Simulation summary

[HSE] O vacancy with added NH near the interface of amorphous HfO₂ on amorphous In₂O₃, a-In₂O₃ side of interface 1, d = 2.4 Å (remark: one site in one model; the passivant doesn't stay bonded at the defect; its depth differs with its charge; this method missed its lab check): isotropic N-14 hyperfine coupling of the atom with the most spin (charge state +3) = 32.3 MHz
[B2GP-PLYP-D3(BJ)//ωB97X-D3(BJ)] gas-phase ion-pair formation e⁻ + SiH2(PMe3) → SiH(PMe3)⁺ + H⁻ + e⁻ (remark: not checked against measurements): thermochemical threshold energy at 0 K = 8.82 eV
[scalar-relativistic CCSD(T)] an isolated pair of neutral Sc and Sb atoms, lowest electronic state found, head-on collision, by centre-of-mass energy (remark: not checked against measurements): distance of closest approach (at 1 eV) = 2.034 Å, distance of closest approach (at 3 eV) = 1.925 Å, distance of closest approach (at 10 eV) = 1.713 Å, distance of closest approach (at 30 eV) = 1.446 Å, distance of closest approach (at 100 eV) = 1.139 Å, distance of closest approach (at 300 eV) = 0.857 Å
[LAK] hexagonal Ni₃Sn (remark: not checked against measurements): Fermi surface area summed over both spins = 23.9 Å⁻², mean Fermi velocity = 4.19 ×10⁵ m/s, density of states at the Fermi level = 0.533 states/(eV atom)
[r²SCAN] Cu_i in a-C:H with 36 at.% H, total cell charge 0, mean over cells of the lowest-energy site (remark: the glass is a bond-switching model): Bader charge of Cu = 0.49 e, net spin moment = 1 μB
[HSE06 on r²SCAN geometries] a-InGaZnO₄ (cooling rate 3 K/ps), O atom (bonded to 2 Ga and 1 Zn; 3.16 Å from the defect) at an O vacancy (charge 0; the missing O was bonded to 2 Ga and 1 Zn; nearest metals Zn at 1.4 Å, Ga at 1.6 Å, Ga at 2.6 Å, Ga at 3.2 Å and Zn at 3.5 Å) (remark: such values missed their lab check; a learned potential made the glass): quadrupole coupling C_Q of ¹⁷O = 5.10 MHz
[ωB97M-V/C-PCM//B3LYP-D4] Si–Si scission by HF₂⁻(aq) at SiF₂-Si in a Si(100) cluster model (edge site, H-terminated Si10 cage), associative pathway, 3 additional explicit waters, etchant concentration 1 mol/L (remark: this method missed its lab check): Gibbs energy of the reactant complex relative to the separated reactants (25 °C) = 27.7 kJ/mol, Gibbs energy of the first transition state relative to the separated reactants (Si-F forms, 25 °C) = 29.7 kJ/mol, Gibbs energy of the first intermediate relative to the separated reactants (adduct, 25 °C) = -2.0 kJ/mol, Gibbs energy of the second intermediate relative to the separated reactants (with the bond broken and a new group on the center, 25 °C) = 35.0 kJ/mol, Gibbs energy of the third transition state relative to the separated reactants (H transfer, 25 °C) = 40.0 kJ/mol, Gibbs energy of the product complex relative to the separated reactants (25 °C) = -115.6 kJ/mol
[r²SCAN+rVV10] Ce-doped t-Hf₀.₂₅Zr₀.₇₅O₂ (P42/nmc, 6.25% Ce on cation sites), relaxed lattice parameters and positions (zero stress), one Zr₂₃Hf₇Ce₂O₆₄ SQS, no configurational averaging: shortest edge of the pseudocubic cell = 5.095 Å, middle edge of the pseudocubic cell = 5.098 Å, longest edge of the pseudocubic cell = 5.211 Å
[PBEsol (partly with r²SCAN force constants) + T-matrix and Boltzmann transport] wurtzite ZnO in P63mc, Ga on Zn's site, charge +1, no free-carrier scattering, 1e20 defects/cm³, averaged over directions (remark: the same calculation in r2SCAN missed its lab check on dopants that give free carriers; the defect's scattering is probably a little low): lattice thermal conductivity at 200 K = 70.5 W/(m K), lattice thermal conductivity at 400 K = 30.0 W/(m K), lattice thermal conductivity at 600 K = 18.0 W/(m K)
[ωB97M-V//ωB97X-D3(BJ)] the gas-phase dissociation ReS3⁺ → ReS2 + S⁺ (remark: not checked against measurements): dissociation energy at 0 K = 5.91 eV
[rev-vdW-DF2] cyclic adsorbate cyclo[CH(O)CH₂CH₂CHCHCH₂CH₂CH] on a Cu(111) slab (remark: this method missed its lab check): formation energy (against H2O(g), CH4(g) and H2(g)) = 8.17 eV
[transition-state theory on r²SCAN+rVV10] Si(100)-(2×1) with H-Si-Si-H surface dimers (one H per dimer atom), reaction Mo(C6H6)2 → Mo(C6H6)* + C6H6, 10 Pa gas pressure, 1.18 nm² cell (remark: this method missed its lab check on sticking probabilities; a lower path may exist; other bonds change too; the saddle covers only part of the step): Arrhenius activation energy of the reaction from the adsorbed state (250 °C) = 1.63 eV, log10 of the prefactor of the reaction from the adsorbed state in s⁻¹ (250 °C) = 13.3, log10 of the rate constant of the reaction from the adsorbed state in s⁻¹ (250 °C) = -2.4, log10 of the reverse rate constant in s⁻¹ (250 °C) = 2.6